RPBE//rev-vdW-DF2 run on reaction Ir(CH2CHCHCH2)(Cp)* → Ir(cyclo[CCHCHCHCH])(CH2CHCHCH2)* + H* on Ir(111) precovered with 5.6 NH per nm², slab area 1.61 × 10⁻¹⁴ cm² per cell (remark: the layer has a lower arrangement that the search missed; counts from the reactant's rearranged layer; the top may be too high, as its layer is in a higher form than the reactant's; the search may have missed a lower arrangement of the layer; any barrier to entering the layer is left out) finished: transition-state energy relative to the gas-phase reactant = 1.36 eV
rev-vdW-DF2 run on Ir in place of one Mo atom 1.5 Å below the Si-terminated Mo3Si(110) surface (remark: this method missed its lab check on pure metals) finished: substitution energy of Ir for Mo relative to bulk Ir and bulk Mo = 0.40 eV, energy of segregation from the corresponding site 4.1 Å deep to this site (negative if favorable) = -0.32 eV
DD-RSH-CAM run on α-quartz germanium oxide [P3₁21, trigonal], B_O defect (remark: a further charge may be stable) finished: lowest stable defect charge state = -1 e
RPBE on r²SCAN+rVV10 geometries run on shorted metal-ferroelectric-metal structure of Pca2_1 Hf₀.₅Zr₀.₅O₂(001) with W(110) as top and bottom electrodes, film thickness 8 cation layers, ordered cations, bcc W constrained to the film's in-plane lattice, abrupt junctions, one domain, P vs. cubic fluorite, top interface fully Al-substituted in its last cation plane and deficient by 1/2 O per cation of that plane, P toward the bottom electrode (remark: not checked against measurements) finished: change in electron barrier height at the top interface relative to the stoichiometric interface = 0.86 eV
PBEsol on HSE06 geometries run on HfO2 [Pca21], Ta on Hf's site, charge 0, spin 1/2, about C1 symmetry, nucleus: Hf with 7 O at 2.04 to 2.25 Å, 3.52 Å from the atom with the most spin (remark: hardly checked against measurements for such a metal; the electron may be partly the host's own; the isotropic part lacks core polarization) finished: isotropic component of the ¹⁷⁷Hf hyperfine tensor = 10.9 MHz, axial part (A∥ − A_iso)/2 of the ¹⁷⁷Hf hyperfine tensor = -0.32 MHz
r²SCAN+rVV10 run on Q³ α-cristobalite SiO₂(101) surface (4.9 SiOH nm⁻²), gain peak (mostly the antisymmetric C-H stretch of CH3 bonded to C) in the infrared difference spectrum (after less before, reacting groups only, field normal to the surface, 20 cm-1 line width) of the step O-HfCl3* + tBuOH → O-HfCl2(OtBu)* + HCl (earlier: HfCl4 binds at O-H and loses Cl as HCl), computational cell 1.6 nm² in area (remark: not checked against measurements; the product may have lower forms) finished: IR intensity gain per cell, expressed as a single line of equal peak height = 18 km/mol
transition-state theory on HSE06-D3(BJ)//r²SCAN+rVV10 with a ωB97M-V cluster correction run on Ge(001)-(2×1):H surface, apart from the reacting sites, reaction I* + H* → HI(g) (recombinative desorption) at the two atoms of one dimer (Ge-I and Sn-H), slab model with a 2.56 nm² lateral cell (remark: r2SCAN+rVV10 missed its lab check on barriers; the products lie above the transition state) finished: log10 of the rate coefficient for crossing the barrier, in s⁻¹, at 300 °C = -1.4, log10 of the rate coefficient for crossing the barrier, in s⁻¹, at 400 °C = 0.8, log10 of the rate coefficient for crossing the barrier, in s⁻¹, at 500 °C = 2.5
HSE06//r²SCAN+rVV10 run on Ge(100) slab with I surface coverage of 7.8 atoms per square nanometre, built from the bare p(2×2) surface with buckled dimers, reaction HI(g) → I(surface) + 1/2 H2(g), periodic surface cell, 1.28 nm² in area (remark: r2SCAN+rVV10 missed its lab check on metals; a rebuilt layer, which a real surface needn't reach) finished: average reaction energy from zero to this coverage = -0.93 eV
r²SCAN+rVV10//rev-vdW-DF2 run on solid Gd(C13H28N3)3 (C13H28N3 has SMILES CC(C)N=C([N-]C(C)C)N(C(C)C)C(C)C), molecular solid in P21/c, primitive cell of 4 formula units, assumed to pack like the corresponding cerium compound (remark: the same calculation in rev-vdW-DF2 missed its lab check on differences between like compounds) finished: sublimation energy at 0 K without ZPE = 182.9 kJ mol⁻¹, ΔH_subl at 298 K (est., static energy less 2RT) = 178.0 kJ mol⁻¹
r²SCAN-D4/SMD//B3LYP-D4 run on the aqueous cleavage of the Ga-As bond of GaCl2(H2O)-AsH2 (a cluster model of GaAs) by HBr, 3 further explicit waters, etchant at 1 mol/L, its parts already together, a path on which the metal first binds the new group (remark: this method missed its lab check; the metal has fewer neighbors than in many solids, so may react far more easily than its film; the metal may hold too few waters; ωB97M-V's barriers on metals are below measured ones) finished: Gibbs energy of activation at 25 °C taken as the largest increase from the reactants or any preceding minimum = 39.3 kJ mol⁻¹, lg(k/s⁻¹) per bond from Eyring theory at 25 °C and c(preassociated etchant) = 1 mol/L = 5.9
LDA run on Ga/V co-doped tetragonal HfO₂ (P42/nmc) with 9.38% Ga and 9.38% V on the cation sites, no applied stress, one SQS realization with cell contents Hf₂₆Ga₃V₃O₆₄ (remark: the same calculation in r2SCAN+rVV10 missed its lab check; the tetragonal cell is distorted, and is tetragonal only on average) finished: energy above the polar orthorhombic phase (Pca2_1) = -24.3 meV per formula unit
HSE06-D3(BJ)//r²SCAN+rVV10 run on clean AlAs(001)-c(4×4)β, reaction In(CH3)3(g) → In(CH3)2* + CH3* (dissociative adsorption) at the two atoms of one dimer (bare As and bare As), dimer in the middle of its block, 1.28 nm² surface cell (remark: r2SCAN+rVV10 missed its lab check on barriers; other bonds change too; the saddle covers only part of the step) finished: energy barrier relative to the adsorbed reactants = 1.02 eV, TS energy relative to isolated reactants = 0.26 eV